Relaxed structures from a DFT study of these cases:
- an O vacancy with added S near the interface of Al2O3 on GaN(0001)
- an O vacancy near the interface of Al2O3 on GaN(0001)

They can include metastable forms and reference structures, such as a clean host or a free molecule. Learned potentials proposed many of the starting structures, and made any amorphous part.

A periodic cell (Al52Ga75H4N75O78S, charge +3, net moment 1 μB), relaxed in r2SCAN:
285
Lattice="11.4785 0 0 -0.4415 11.47 0 -0.3313 -0.3754 23.6772" pbc="T T T"
N 8.725 2.462 0.127
N 2.516 4.019 0.088
N 10.935 4.801 0.117
N 7.843 5.504 0.05
N 0.786 10.097 0.056
N 6.523 0.177 0.239
N 0.323 1.698 0.196
N 4.737 6.276 0.165
N 6.946 8.561 0.157
N 3.883 9.363 0.19
N 1.666 7.07 0.26
N 10.026 7.844 0.319
N 9.142 10.9 0.307
Ga 5.145 1.491 0.681
Ga 2.143 2.209 0.704
Ga 7.342 3.744 0.688
Ga 10.463 3.023 0.765
Ga 4.298 4.478 0.753
Ga 1.204 5.25 0.799
Ga 9.562 6.01 0.808
Ga 6.537 6.757 0.778
Ga 3.461 7.572 0.823
Ga 0.328 8.363 0.845
Ga 5.647 9.833 0.826
Ga 2.532 10.632 0.757
Ga 10.956 11.35 0.807
Ga 8.282 0.739 0.861
Ga 8.665 9.095 0.898
N 5.17 1.445 2.67
N 2.096 2.205 2.676
N 10.487 2.977 2.722
N 7.379 3.733 2.686
N 4.293 4.494 2.718
N 1.21 5.265 2.747
N 6.512 6.787 2.738
N 2.526 10.621 2.718
N 10.94 11.377 2.747
N 8.271 0.694 2.788
N 9.593 6.016 2.76
N 3.42 7.56 2.762
N 0.337 8.33 2.78
N 8.703 9.092 2.818
N 5.63 9.853 2.765
Ga 3.416 0.936 3.339
Ga 5.625 3.216 3.338
Ga 6.492 0.182 3.366
Ga 0.338 1.7 3.358
Ga 8.715 2.487 3.371
Ga 2.534 3.977 3.359
Ga 10.925 4.75 3.388
Ga 7.825 5.5 3.37
Ga 4.748 6.271 3.366
Ga 1.657 7.041 3.4
Ga 10.04 7.801 3.394
Ga 6.94 8.564 3.41
Ga 3.854 9.352 3.376
Ga 0.78 10.111 3.403
Ga 9.167 10.882 3.399
N 6.498 0.174 5.313
N 3.403 0.932 5.297
N 0.327 1.688 5.316
N 8.721 2.47 5.327
N 5.622 3.223 5.301
N 2.523 3.98 5.32
N 10.917 4.747 5.342
N 7.824 5.516 5.323
N 4.739 6.285 5.322
N 10.036 7.8 5.345
N 3.846 9.348 5.329
N 0.761 10.1 5.343
N 9.168 10.868 5.345
N 1.642 7.037 5.351
N 6.947 8.574 5.351
Ga 8.273 0.675 5.941
Ga 5.163 1.442 5.936
Ga 4.292 4.499 5.936
Ga 5.618 9.86 5.949
Ga 11.369 -0.088 5.99
Ga 2.081 2.199 5.964
Ga 10.49 2.961 5.975
Ga 7.385 3.738 5.955
Ga 1.199 5.25 5.982
Ga 9.584 6.021 5.976
Ga 6.504 6.791 5.968
Ga 3.409 7.56 5.959
Ga 0.313 8.32 5.982
Ga 8.719 9.085 5.983
Ga 2.517 10.627 5.961
N -0.095 -0.109 7.946
N 8.286 0.652 7.884
N 5.154 1.433 7.883
N 2.076 2.191 7.923
N 10.505 2.941 7.935
N 7.395 3.734 7.909
N 4.294 4.506 7.893
N 9.573 6.013 7.93
N 6.506 6.801 7.922
N 3.401 7.561 7.918
N 0.305 8.306 7.932
N 8.731 9.074 7.938
N 5.623 9.86 7.893
N 2.5 10.623 7.907
N 1.187 5.235 7.951
Ga 6.512 0.183 8.502
Ga 8.723 2.428 8.504
Ga 5.619 3.211 8.484
Ga 2.545 3.961 8.537
Ga 4.742 6.291 8.517
Ga 1.624 7.036 8.533
Ga 6.953 8.596 8.542
Ga 3.846 9.375 8.495
Ga 3.395 0.921 8.557
Ga 0.336 1.653 8.614
Ga 10.873 4.737 8.577
Ga 7.813 5.524 8.579
Ga 10.034 7.777 8.6
Ga 0.765 10.066 8.608
Ga 9.175 10.863 8.57
N 6.507 0.224 10.435
N 8.726 2.415 10.433
N 5.622 3.213 10.424
N 3.84 9.412 10.428
N 3.375 0.925 10.518
N 2.585 3.95 10.509
N 4.731 6.317 10.493
N 1.623 7.003 10.496
N 6.95 8.638 10.498
N 9.2 10.864 10.517
N 0.338 1.617 10.617
N 10.834 4.731 10.557
N 7.756 5.533 10.562
N 10.025 7.742 10.561
N 0.78 9.997 10.581
Ga 3.392 7.62 10.943
Ga 7.4 3.687 10.991
Ga 4.362 4.513 11.033
Ga 1.199 5.199 10.986
Ga 5.606 9.938 11.023
Ga 5.153 1.446 11.051
Ga 10.448 2.899 11.078
Ga 8.744 9.103 11.112
Ga 8.272 0.648 11.166
Ga 2.097 2.197 11.215
Ga 6.46 6.875 11.163
Ga 2.506 10.619 11.186
Ga 9.493 6.013 11.301
Ga 0.303 8.211 11.257
Ga -0.535 11.256 11.28
H 8.293 0.548 12.701
O 7.413 3.193 12.802
O 1.071 4.935 12.795
O 4.968 1.603 12.931
O 4.974 4.518 12.886
O 5.3 10.19 12.852
O 10.363 2.876 13.025
O 6.43 7.446 12.983
O 8.984 8.977 12.959
O 1.811 2.421 13.09
O -0.29 10.713 13.094
O 2.543 10.93 13.07
O 8.907 6.125 13.159
O 0.15 7.801 13.168
S 3.246 8.015 13.156
O 2.776 6.42 13.482
Al 5.818 3.042 13.574
Al 0.396 3.565 13.692
Al 8.108 7.656 13.726
Al 4.612 -0.139 13.84
Al 8.783 2.882 13.871
Al 0.867 6.322 13.924
Al 5.43 8.746 13.884
Al 4.086 5.359 14.127
Al 10.541 9.185 14.051
Al 1.11 11.149 14.248
O 11.057 5.073 14.579
Al 2.643 2.457 14.66
O 8.653 1.365 14.8
Al 9.4 5.718 14.937
O 3.77 3.823 15.025
O 6.935 8.624 15.004
O 5.609 0.538 15.116
O 8.802 4.054 15.139
O 9.58 7.652 15.089
O 4.412 9.593 15.084
O 0.478 0.817 15.218
O 3.143 0.839 15.187
O 6.472 3.038 15.239
O 0.747 9.663 15.203
O 9.484 10.291 15.245
Al 10.186 0.554 15.372
O 1.151 3.252 15.379
O 4.468 6.348 15.502
Al 7.072 1.225 15.694
O 1.384 6.177 15.712
O 7.52 6.029 15.871
Al 8.027 9.716 16.004
Al 7.384 4.261 16.319
Al 0.201 4.894 16.299
Al 2.945 6.571 16.43
Al 6.696 7.458 16.437
Al 4.557 0.917 16.553
O 7.291 11.139 16.639
Al 0.598 2.007 16.735
Al 4.115 9.278 16.736
O 10.318 1.545 16.83
Al 4.324 4.072 16.773
O 10.172 5.836 16.777
O 2.624 8.259 16.841
Al 1.058 9.216 16.856
Al 9.701 7.535 17.014
O 8.093 8.371 17.174
O 6.208 1.526 17.292
O 3.83 2.442 17.262
O 5.909 4.528 17.446
O 5.33 8.076 17.412
O -0.583 8.791 17.415
O 3.15 5.212 17.549
O 3.996 10.851 17.538
O 0.148 3.644 17.569
O 8.566 3.914 17.737
O 1.572 1.406 18.107
Al 9.537 2.501 18.064
Al 7.155 0.406 18.163
O 1.562 9.899 18.469
O 8.508 1.236 18.81
Al 9.074 5.321 18.786
O 9.664 7.092 18.901
Al 3.319 2.351 18.98
Al 10.337 9.408 19.032
Al 1.572 0.022 19.227
Al 5.044 7.7 19.168
O -0.605 11.098 19.22
Al 5.868 4.643 19.283
O 1.575 6.661 19.341
O 8.726 10.138 19.348
O 5.929 10.797 19.302
Al 0.329 3.503 19.431
O 2.15 3.665 19.449
Al 2.875 5.344 19.41
O 3.716 8.845 19.424
Al 4.105 10.694 19.436
O 10.596 2.219 19.484
O 4.617 6.03 19.47
O 3.396 0.641 19.641
O 10.668 4.924 19.583
Al 1.893 8.467 19.634
Al 9.891 0.543 19.708
O 4.805 3.256 19.701
O 7.53 5.184 19.745
Al -0.254 6.675 19.834
O 6.527 8.1 19.936
Al 7.16 9.687 19.879
O 0.05 8.52 20.041
O 1.56 -0.272 21.139
O 2.984 5.202 21.32
O 9.344 0.645 21.429
O 6.717 2.063 21.363
O 0.522 3.611 21.351
O 3.952 10.629 21.351
O 5.78 4.774 21.529
O 1.998 8.644 21.45
O 3.406 2.301 21.603
Al 5.229 2.924 21.588
O 8.939 3.854 21.602
O 10.775 6.364 21.579
O 7.267 9.761 21.643
Al 3.144 0.48 21.709
Al 7.587 5.133 21.685
O 8.018 6.928 21.74
O 4.818 7.665 21.716
O 10.036 9.285 21.78
Al 0.453 9.607 21.796
Al 8.332 2.136 21.919
Al 2.225 3.658 21.867
Al 10.589 4.536 21.893
Al 6.632 8.082 21.904
Al 4.456 5.913 21.979
Al 3.626 9.004 22.017
Al 9.615 7.552 22.177
Al 8.773 10.496 22.17
H 6.23 -0.22 22.895
H -0.029 1.306 22.852
H 1.329 6.718 22.917
N 3.076 0.515 23.67
N 5.253 2.872 23.666

A periodic cell (Al52Ga75H4N75O78S, charge +2), relaxed in r2SCAN:
285
Lattice="11.4785 0 0 -0.4415 11.47 0 -0.3313 -0.3754 23.6772" pbc="T T T"
N 3.399 0.881 0.005
N 5.575 3.237 0.01
N 8.716 2.457 0.138
N 2.505 4.011 0.096
N 10.921 4.797 0.132
N 7.829 5.499 0.066
N 0.775 10.094 0.069
N 6.515 0.169 0.247
N 0.315 1.693 0.209
N 4.717 6.274 0.186
N 6.934 8.553 0.158
N 3.869 9.356 0.188
N 1.651 7.065 0.27
N 10.011 7.837 0.323
N 9.129 10.893 0.311
Ga 5.139 1.484 0.7
Ga 2.137 2.203 0.722
Ga 7.332 3.736 0.711
Ga 10.455 3.018 0.783
Ga 4.289 4.469 0.769
Ga 1.196 5.241 0.813
Ga 9.551 6.004 0.827
Ga 6.523 6.751 0.794
Ga 3.446 7.569 0.842
Ga 5.636 9.825 0.831
Ga 2.525 10.626 0.773
Ga 10.944 11.347 0.823
Ga 8.273 0.734 0.876
Ga 0.314 8.357 0.858
Ga 8.652 9.087 0.91
N 5.169 1.44 2.686
N 2.095 2.204 2.692
N 10.488 2.976 2.736
N 7.382 3.73 2.704
N 4.291 4.491 2.734
N 2.525 10.618 2.73
N 8.272 0.693 2.8
N 1.208 5.263 2.761
N 9.594 6.013 2.775
N 6.511 6.784 2.752
N 3.416 7.559 2.777
N 0.333 8.327 2.792
N 8.703 9.088 2.829
N 5.628 9.849 2.769
N 10.938 11.377 2.76
Ga 5.624 3.216 3.348
Ga 6.491 0.179 3.373
Ga 3.413 0.935 3.351
Ga 0.336 1.702 3.373
Ga 8.717 2.487 3.384
Ga 2.532 3.978 3.372
Ga 10.925 4.75 3.403
Ga 7.826 5.5 3.382
Ga 4.745 6.271 3.376
Ga 1.653 7.04 3.412
Ga 10.038 7.798 3.41
Ga 6.936 8.565 3.417
Ga 3.852 9.351 3.386
Ga 0.777 10.11 3.414
Ga 9.164 10.881 3.407
N 6.512 0.17 5.324
N 3.409 0.929 5.312
N 0.335 1.693 5.337
N 8.741 2.47 5.344
N 5.635 3.221 5.315
N 2.532 3.982 5.34
N 7.845 5.514 5.34
N 4.75 6.284 5.338
N 3.855 9.345 5.341
N 10.934 4.747 5.364
N 1.653 7.035 5.368
N 10.048 7.793 5.367
N 6.956 8.575 5.36
N 0.771 10.097 5.359
N 9.178 10.869 5.354
Ga 8.288 0.676 5.946
Ga 5.176 1.435 5.933
Ga 4.306 4.494 5.941
Ga 11.381 -0.089 5.991
Ga 2.095 2.197 5.973
Ga 10.506 2.967 5.999
Ga 7.404 3.733 5.956
Ga 1.214 5.252 5.998
Ga 9.606 6.011 5.999
Ga 6.524 6.786 5.964
Ga 3.422 7.558 5.965
Ga 0.328 8.315 5.994
Ga 8.733 9.084 5.979
Ga 5.628 9.857 5.953
Ga 2.531 10.621 5.97
N 8.309 0.666 7.897
N 5.171 1.424 7.88
N 2.095 2.197 7.943
N 7.422 3.733 7.912
N 4.313 4.501 7.905
N 6.542 6.798 7.92
N 3.42 7.56 7.935
N 8.752 9.081 7.936
N 5.634 9.859 7.904
N 2.522 10.616 7.925
N -0.077 -0.102 7.95
N 10.532 2.967 7.982
N 1.217 5.249 7.987
N 9.615 5.997 7.976
N 0.329 8.304 7.955
Ga 6.533 0.185 8.497
Ga 8.745 2.442 8.528
Ga 5.647 3.2 8.463
Ga 2.562 3.967 8.547
Ga 4.776 6.293 8.499
Ga 6.973 8.599 8.523
Ga 3.864 9.366 8.517
Ga 3.415 0.919 8.554
Ga 0.35 1.657 8.619
Ga 10.934 4.75 8.644
Ga 7.838 5.514 8.583
Ga 1.652 7.046 8.562
Ga 10.047 7.784 8.596
Ga 0.779 10.075 8.606
Ga 9.193 10.872 8.565
N 6.538 0.221 10.431
N 5.66 3.183 10.391
N 3.395 0.913 10.52
N 8.764 2.444 10.467
N 2.61 3.959 10.539
N 4.787 6.313 10.464
N 6.975 8.646 10.472
N 3.859 9.381 10.475
N 9.222 10.879 10.514
N 0.355 1.621 10.622
N 7.803 5.517 10.57
N 1.658 7.033 10.566
N 10.031 7.753 10.554
N 0.79 10.009 10.581
N 10.961 4.76 10.739
Ga 7.403 3.681 11.033
Ga 4.428 4.496 10.976
Ga 3.443 7.593 10.984
Ga 5.639 9.938 11.021
Ga 5.182 1.433 11.051
Ga 10.485 2.898 11.135
Ga 1.333 5.244 11.116
Ga 6.517 6.878 11.132
Ga 8.753 9.121 11.094
Ga 8.297 0.659 11.168
Ga 2.117 2.185 11.192
Ga 2.523 10.604 11.187
Ga 9.525 6.035 11.32
Ga 0.29 8.244 11.251
Ga -0.517 11.268 11.281
H 8.341 0.578 12.703
O 7.333 3.193 12.836
O 4.879 4.434 12.806
O 5.371 10.218 12.849
O 4.967 1.524 12.913
O 6.502 7.512 12.93
O 8.966 9.047 12.947
O 1.757 2.47 13.059
O 10.406 2.949 13.073
O 8.899 6.167 13.14
O 0.03 7.855 13.127
O -0.279 10.751 13.107
O 2.548 10.85 13.06
O 1.807 5.137 13.185
S 3.726 7.326 13.245
Al 5.674 3.015 13.65
Al 0.488 3.689 13.691
Al 8.129 7.704 13.713
Al 4.621 -0.182 13.819
Al 8.752 2.914 13.862
Al 3.642 5.056 13.883
Al 5.49 8.776 13.853
Al 10.509 9.238 14.027
Al 0.927 6.6 14.073
O 2.438 7.624 14.137
Al 1.148 11.093 14.273
O -0.339 5.186 14.369
Al 2.541 2.286 14.654
O 8.657 1.392 14.793
O 3.865 3.438 14.807
Al 9.455 5.752 14.851
O 6.951 8.664 15.011
O 4.363 9.527 15.013
O 5.577 0.534 15.12
O 8.832 4.112 15.107
O 9.554 7.697 15.067
O 3.082 0.687 15.176
O 0.523 0.87 15.193
O 6.532 3.02 15.249
O 0.701 9.648 15.229
O 9.499 10.347 15.23
Al 10.212 0.608 15.315
O 1.149 3.312 15.392
O 4.053 5.755 15.474
Al 7.052 1.243 15.69
O 7.47 6.066 15.882
O 1.189 6.254 15.878
Al 8.057 9.765 15.994
Al 7.376 4.297 16.294
Al 0.147 4.861 16.276
Al 2.801 6.512 16.463
Al 6.771 7.525 16.468
Al 4.532 0.92 16.554
Al 4.248 4.174 16.594
O 10.152 5.822 16.622
O 7.274 11.158 16.626
Al 4.08 9.248 16.682
O 10.32 1.536 16.812
Al 0.584 2.018 16.754
O 2.613 8.228 16.887
Al 1.042 9.178 16.869
Al 9.693 7.495 17.003
O 3.788 2.484 17.189
O 8.128 8.433 17.185
O 6.16 1.51 17.302
O 5.287 7.996 17.329
O 5.852 4.527 17.384
O 10.874 8.76 17.421
O 3.98 10.814 17.504
O 0.091 3.633 17.576
O 3.042 5.171 17.611
O 8.55 3.918 17.726
Al 9.539 2.503 18.044
O 1.569 1.401 18.091
Al 7.132 0.408 18.158
O 1.528 9.887 18.479
O 8.497 1.236 18.785
O 9.62 6.983 18.836
Al 3.31 2.362 18.922
Al 8.993 5.256 18.872
Al 10.345 9.445 19.013
Al 5.011 7.668 19.129
Al 1.575 0.026 19.229
Al 5.805 4.611 19.2
O -0.613 11.123 19.216
O 8.722 10.135 19.349
O 5.915 10.78 19.285
Al 2.837 5.316 19.43
O 1.533 6.638 19.371
O 3.695 8.821 19.412
Al 4.085 10.674 19.417
O 10.574 2.206 19.482
Al 0.301 3.487 19.462
O 2.115 3.622 19.489
O 4.587 6.007 19.457
O 3.393 0.641 19.603
O 10.624 4.886 19.607
Al 1.86 8.443 19.636
Al 9.863 0.542 19.71
O 4.778 3.238 19.694
O 7.445 5.132 19.763
Al -0.299 6.649 19.824
O 6.498 8.087 19.887
Al 7.149 9.668 19.864
O -0.003 8.491 20.017
O 1.553 -0.27 21.139
O 2.958 5.19 21.331
O 3.927 10.615 21.334
O 9.313 0.634 21.427
O 6.697 2.054 21.367
O 0.492 3.597 21.375
O 1.966 8.644 21.444
O 3.4 2.286 21.622
Al 5.21 2.92 21.601
O 8.908 3.851 21.608
O 5.735 4.755 21.586
O 10.737 6.353 21.572
O 7.258 9.733 21.627
Al 3.138 0.475 21.727
Al 7.534 5.111 21.718
O 7.992 6.912 21.724
O 4.8 7.652 21.712
O 10.026 9.281 21.789
Al 0.437 9.616 21.822
Al 8.307 2.129 21.937
Al 2.206 3.638 21.874
Al 10.561 4.529 21.917
Al 6.608 8.065 21.908
Al 4.427 5.901 22.006
Al 3.603 8.993 22.016
Al 9.59 7.544 22.186
Al 8.753 10.485 22.177
H 6.221 -0.221 22.902
H -0.036 1.306 22.865
H 1.316 6.711 22.927

A periodic cell (Al52Ga75H4N75O78S), relaxed in r2SCAN:
285
Lattice="11.4785 0 0 -0.4415 11.47 0 -0.3313 -0.3754 23.6772" pbc="T T T"
N 7.89 5.517 0.037
N 8.76 2.471 0.098
N 2.545 4.022 0.099
N 10.976 4.815 0.08
N 6.989 8.561 0.14
N 0.819 10.129 0.065
N 6.563 0.184 0.223
N 0.359 1.712 0.186
N 4.775 6.286 0.18
N 1.706 7.083 0.232
N 10.085 7.855 0.226
N 3.921 9.382 0.173
N 9.194 10.897 0.268
Ga 5.19 1.504 0.676
Ga 2.177 2.214 0.711
Ga 10.495 3.041 0.737
Ga 7.384 3.757 0.67
Ga 8.328 0.741 0.829
Ga 4.335 4.486 0.752
Ga 1.234 5.264 0.783
Ga 9.608 6.03 0.766
Ga 6.583 6.76 0.77
Ga 3.5 7.59 0.806
Ga 0.364 8.376 0.813
Ga 5.691 9.836 0.807
Ga 2.578 10.651 0.752
Ga 10.986 11.37 0.808
Ga 8.719 9.086 0.85
N 5.202 1.449 2.664
N 2.123 2.209 2.676
N 10.515 2.984 2.698
N 7.413 3.736 2.672
N 4.322 4.497 2.715
N 1.237 5.274 2.729
N 9.627 6.029 2.727
N 6.545 6.792 2.729
N 3.449 7.57 2.747
N 5.663 9.859 2.747
N 2.558 10.631 2.71
N 10.964 11.389 2.742
N 8.305 0.696 2.76
N 0.364 8.34 2.751
N 8.739 9.095 2.78
Ga 3.446 0.946 3.337
Ga 5.657 3.222 3.326
Ga 2.559 3.986 3.345
Ga 7.859 5.505 3.347
Ga 4.776 6.28 3.349
Ga 6.524 0.189 3.351
Ga 0.361 1.713 3.352
Ga 8.744 2.489 3.353
Ga 10.949 4.759 3.365
Ga 1.682 7.052 3.376
Ga 10.068 7.809 3.372
Ga 6.974 8.572 3.385
Ga 3.885 9.362 3.361
Ga 0.807 10.121 3.385
Ga 9.189 10.885 3.384
N 6.524 0.173 5.302
N 3.427 0.935 5.296
N 0.348 1.692 5.31
N 8.746 2.462 5.313
N 5.649 3.216 5.29
N 2.543 3.977 5.304
N 10.939 4.742 5.32
N 7.852 5.509 5.305
N 4.763 6.283 5.308
N 1.662 7.038 5.327
N 10.055 7.801 5.323
N 6.97 8.578 5.331
N 3.87 9.352 5.313
N 0.783 10.106 5.327
N 9.185 10.87 5.335
Ga 8.292 0.674 5.947
Ga 5.191 1.435 5.935
Ga 7.412 3.727 5.939
Ga 4.316 4.487 5.912
Ga 6.535 6.788 5.941
Ga 3.432 7.561 5.932
Ga 5.642 9.86 5.938
Ga 11.39 -0.087 5.978
Ga 2.104 2.197 5.963
Ga 10.509 2.959 5.971
Ga 1.221 5.247 5.958
Ga 9.613 6.016 5.953
Ga 0.335 8.321 5.955
Ga 8.74 9.083 5.966
Ga 2.542 10.626 5.952
N -0.086 -0.106 7.936
N 8.289 0.652 7.9
N 5.171 1.419 7.884
N 2.088 2.188 7.926
N 10.513 2.937 7.935
N 7.411 3.714 7.894
N 4.307 4.482 7.863
N 1.203 5.228 7.922
N 9.6 6.001 7.907
N 6.535 6.794 7.899
N 3.413 7.558 7.885
N 0.314 8.309 7.9
N 8.738 9.072 7.922
N 5.632 9.859 7.885
N 2.517 10.619 7.899
Ga 6.514 0.172 8.539
Ga 8.737 2.428 8.537
Ga 5.633 3.199 8.486
Ga 2.557 3.964 8.534
Ga 7.84 5.496 8.545
Ga 4.753 6.273 8.456
Ga 1.63 7.033 8.499
Ga 6.956 8.6 8.525
Ga 3.857 9.364 8.497
Ga 3.409 0.918 8.565
Ga 0.343 1.655 8.624
Ga 10.899 4.731 8.576
Ga 10.045 7.773 8.569
Ga 0.776 10.067 8.589
Ga 9.184 10.861 8.562
N 5.625 3.192 10.418
N 4.751 6.283 10.398
N 1.61 7.007 10.439
N 3.836 9.379 10.429
N 6.495 0.195 10.483
N 3.38 0.914 10.521
N 8.743 2.416 10.475
N 2.586 3.962 10.507
N 7.795 5.488 10.517
N 10.025 7.735 10.521
N 6.939 8.634 10.492
N 9.197 10.851 10.505
N 0.338 1.614 10.629
N 10.864 4.726 10.554
N 0.776 9.998 10.553
Ga 3.399 7.571 10.918
Ga 4.374 4.501 11.034
Ga 1.213 5.219 11.015
Ga 6.496 6.831 11
Ga 5.151 1.445 11.115
Ga 10.473 2.913 11.148
Ga 7.383 3.663 11.058
Ga 8.742 9.085 11.086
Ga 5.578 9.907 11.111
Ga 8.276 0.635 11.182
Ga 2.107 2.2 11.22
Ga 0.301 8.217 11.223
Ga 2.508 10.595 11.184
Ga 9.519 6.003 11.273
Ga -0.537 11.245 11.272
H 8.327 0.527 12.712
O 5.054 4.609 12.845
O 1.09 5.095 12.846
O 7.346 3.196 12.857
O 6.378 7.158 12.889
O 8.916 8.905 12.918
O 5.22 10.114 12.93
O 4.881 1.646 12.962
O 2.469 10.902 13.045
O 1.859 2.522 13.058
O 10.422 3.021 13.085
O 8.955 6.119 13.116
S 3.277 7.523 13.097
O 0.108 7.861 13.12
O -0.344 10.672 13.074
Al 4.991 6.173 13.606
Al 8.023 7.603 13.703
Al 5.65 3.099 13.761
Al 0.507 3.688 13.817
Al 4.503 -0.18 13.93
Al 8.769 2.883 13.884
Al 0.922 6.474 13.944
Al 10.463 9.143 14.031
Al 5.158 8.723 14.077
Al 1.066 11.081 14.233
Al 2.786 2.433 14.585
O 8.707 1.334 14.77
O -0.323 5.267 14.839
O 6.906 8.709 14.831
Al 9.356 5.754 14.892
O 4.16 3.52 14.953
O 5.638 0.523 15.097
O 3.171 0.768 15.149
O 8.95 4.044 15.147
O 5.086 7.009 15.124
O 9.605 7.649 15.087
O 4.111 9.676 15.119
O 0.461 0.771 15.167
O 6.69 2.973 15.248
O 2.012 6.22 15.217
O 0.711 9.629 15.226
O 9.425 10.245 15.185
Al 10.183 0.485 15.363
O 1.326 3.153 15.393
O 7.472 6.006 15.537
Al 7.11 1.209 15.677
Al 7.952 9.684 15.941
Al 6.492 7.385 16.196
Al 7.473 4.261 16.26
Al 4.585 0.892 16.549
Al 0.612 1.97 16.648
Al -0.193 5.064 16.637
O 7.308 11.131 16.627
Al 4.322 4.029 16.675
Al 3.964 9.226 16.781
O 10.348 1.379 16.865
O 9.659 5.824 16.884
Al 2.222 6.501 16.854
Al 0.939 9.271 16.923
Al 9.59 7.614 17.045
O 2.47 8.254 17.03
O 7.929 8.287 17.054
O 6.205 1.5 17.286
O 3.839 2.415 17.266
O 5.925 4.594 17.31
O 5.284 8.13 17.393
O 10.727 8.955 17.399
O -0.095 3.523 17.497
O 3.249 5.217 17.515
O 0.581 6.343 17.537
O 3.991 10.841 17.552
O 8.501 3.818 17.749
Al 9.624 2.494 18.02
Al 7.188 0.413 18.149
O 1.531 1.435 18.112
O 1.566 9.986 18.492
Al 9.054 5.359 18.693
O 8.534 1.247 18.796
O 9.656 7.178 18.922
Al 3.318 2.369 18.951
Al 5.916 4.666 19.145
Al 5.071 7.726 19.113
Al 10.305 9.343 19.112
Al 1.546 0.064 19.254
O 8.703 10.142 19.331
O 5.942 10.846 19.316
Al 0.334 3.47 19.403
O 2.144 3.689 19.369
Al 3.031 5.298 19.447
Al 4.122 10.736 19.422
O -0.603 11.045 19.352
O 10.616 2.191 19.515
O 10.678 4.909 19.467
O 4.726 6.044 19.459
Al -0.077 6.626 19.526
O 3.771 8.896 19.475
O 3.405 0.682 19.648
O 1.892 6.677 19.568
Al 1.964 8.492 19.632
Al 9.89 0.532 19.691
O 4.806 3.339 19.66
O 7.539 5.205 19.695
O 6.528 8.124 19.943
O 0.15 8.426 19.887
Al 7.147 9.712 19.878
O 1.583 -0.176 21.185
O 6.739 2.105 21.336
O 0.568 3.623 21.321
O 3.113 5.11 21.343
O 9.345 0.644 21.418
O 3.999 10.681 21.358
O 10.862 6.34 21.453
O 2.014 8.761 21.456
O 3.455 2.328 21.597
Al 5.262 2.984 21.569
O 8.979 3.872 21.571
O 5.842 4.791 21.574
Al 7.631 5.146 21.641
O 7.311 9.756 21.643
Al 3.194 0.52 21.706
O 8.073 6.933 21.703
O 4.846 7.673 21.739
O 10.125 9.295 21.674
Al 10.637 4.57 21.843
Al 0.513 9.701 21.826
Al 8.36 2.153 21.884
Al 2.256 3.653 21.893
Al 6.674 8.075 21.883
Al 4.521 5.919 21.999
Al 3.668 9.038 21.989
Al 9.719 7.522 22.054
Al 8.828 10.488 22.13
H 0.019 1.311 22.842
H 6.257 -0.211 22.878
H 1.355 6.727 22.888
N 3.118 0.538 23.672
N 5.29 2.886 23.665
